* non-crystalline InGaZnO₄, O vacancy (charge +1; the missing O was bonded to 3 In and 1 Zn; nearest metals In at 1.8 Å, Zn at 1.9 Å, In at 2.5 Å, In at 2.6 Å and Ga at 3.5 Å): HSE06 on r2SCAN geometries (remark: not checked against measurements; a learned potential made the glass; this form is never the stable one in HSE06) square root of the second central moment of the full EPR spectrum due to In, Ga and H hyperfine interactions 331.1 mT, residual In, Ga and H hyperfine-induced ESR width without the dominant nucleus (SD of the full spectrum about its centre) 5.0 mT, normalized participation ratio of the spin density (~170-atom cell) 0.037
* O vacancy near the amorphous Al₂O₃/amorphous InGa₃Zn₂O₈ interface, 4.9 Å into the amorphous InGa3Zn2O8 from interface 1, total charge 0, reaction: the O vacancy + H2 → 2 H on its cations: HISS + transition-state theory with a kT/h prefactor (remark: one path at one site in one model; not checked against measurements) log10 of the ZPE-corrected forward rate constant in s⁻¹ at 125 °C 3.9, log10 of the ZPE-corrected forward rate constant in s⁻¹ at 400 °C 7.8, base-10 logarithm of the reverse rate constant (s⁻¹) including zero-point energy at 125 °C -2.2, base-10 logarithm of the reverse rate constant (s⁻¹) including zero-point energy at 400 °C 4.2
* Pca2₁ ZrO₂ with 6.25% Al on cation sites, compensated by vacancies on 1.56% of O sites, (001) film at 0% biaxial strain, one quasi-random Zr30Al2O63 cell, single domain, axis 1 the long one and 3 along the polarization as counted from fluorite: r2SCAN (remark: not checked against measurements) elastic constant C44 67 GPa, elastic constant C55 49 GPa, elastic constant C66 86 GPa
* the aqueous cleavage of the Si-O bond of Si(CH(CH3)2)(OH)2-OSiH3 (a cluster model of a low-k film or a silane's monolayer) by water, 3 further explicit waters, in pure water, associative path: r2SCAN-D4/SMD//B3LYP-D4 (remark: this method missed its lab check) Gibbs energy change ΔG for forming the prereaction complex from the separated reactants at 25 °C 5.7 kJ/mol, G_rel of the intermediate (adduct, 25 °C, separated reactants as reference) 97.5 kJ/mol, G(product complex) − G(separated reactants) at 25 °C 23.0 kJ/mol
* TiN(111)/o-Hf₀.₅Zr₀.₅O₂/TiN(111) capacitor, Hf atom (bonded to 5 O at 2.03 to 2.24 Å; 2.9 Å into the orthorhombic Hf0.5Zr0.5O2 from the electrode's outer plane that the polarization points away from) in a stack: LAK ΔSCF on r2SCAN geometries (remark: atoms' shifts narrowly missed their lab check; one small model of the interface; the stack's own moments are left out; a final state screened by an electron from the metal, up to 1 eV under the poorly screened one; the oxide's binding energies are probably too high) offset of the solid's Fermi-referenced Hf 4f binding energy from the vacuum-referenced Hf 4f ionization energy of gaseous HfF₄ -8.92 eV
* bare Ru(0001), surface Ru atom (bonded to 9 Ru, and to Cl and Al of the adsorbate; level with the adsorbate-free surface's top heavy atom) beside reacted AlCl3 (split into AlCl2 (on Ru) and Cl (on Ru)), coverage 0.99 per nm²: PBEsol ΔSCF on r2SCAN+rVV10 geometries (remark: its lab check passed, but had no case like this; other products may be lower) EB(Ru 3d5/2) (EF = 0, calibrated to one experimental line) 279.82 eV, ΔBE(Ru 3d5/2) vs. the substrate peak -0.17 eV
* non-crystalline In₂O₃, In atom (bonded to 5 O at 2.02 to 2.49 Å), defect-free, quenched sample 2: HSE06 on r2SCAN geometries (remark: such values missed their lab check, which had only other elements; a learned potential made the glass) ¹¹⁵In nuclear quadrupole coupling constant (C_Q) -278 MHz
* adsorbate-free Si(001)-(2x1), gain peak (mostly the Ge-H stretch of GeH bonded to Ge and two Si) in the infrared difference spectrum (after less before, reacting groups only, field normal to the surface, 20 cm-1 line width) of the step PH3(g) → PH2* + H* (at the two atoms of one dimer (bare Ge and bare Ge)), 2.4 nm² cell: r2SCAN+rVV10 (remark: the product may have lower forms) harmonic wavenumber 2082 cm⁻¹